Compound	Space group	Case	Functional	Remark	Result
ZnUO4	P21/c	(10-1) surface	r2SCAN	-	surface energy 0.81 J/m²
K8Sr8PbSn7HCl38F	P1	-	r2SCAN+rVV10	-	average volume per atom 26.3 Å3/atom
KYMnO4	Pbcm	-	r2SCAN	-	weighted surface energy of the Wulff shape 0.44 J/m²; fraction of the Wulff shape covered by the predominant {hkl} family 73 %; flatness of the equilibrium crystal shape 4.71; Wulff shape elongation 1.03; Wadell sphericity of the Wulff polyhedron 0.61; E_form (5 nm NP) -2.594 eV per atom
Zr2Se	Pnnm	(010)-oriented surface	r2SCAN+rVV10	-	surface energy 1.64 J/m²
AgBi8Sc7(BO3)16	P-1	-	r2SCAN	-	average volume per atom 11.5 Å3/atom
Al2W3N6	Cmcm	(021) surface	r2SCAN	perhaps lowered by a distortion	surface energy 2.23 J/m²
Zr31N32	Pm-3m	-	r2SCAN	-	average volume per atom 12.2 Å3/atom
Ag2HgTiO4	P2/c	-	HSE06	-	average volume per atom 14.8 Å3/atom
GdAg24Al7F48	P-1	-	r2SCAN	the magnetic order is undecided	maximum on-site magnetic moment 6.83 μB; saturation magnetisation μ_0M_s 0.08 T; energetic preference for ferromagnetism over the lowest-lying alternative ordering 0.0 meV per magnetic atom
TiSi2O6	Pbca	(100)-oriented surface	r2SCAN	-	surface energy 0.71 J/m²
LaBi2O3N	P21/m	-	r2SCAN+rVV10	-	average volume per atom 18.3 Å3/atom
Ba2Ge4MoSi3O18	Pm	-	r2SCAN	the magnetic order is undecided	maximum on-site magnetic moment 0.94 μB; saturation magnetisation μ_0M_s 0.06 T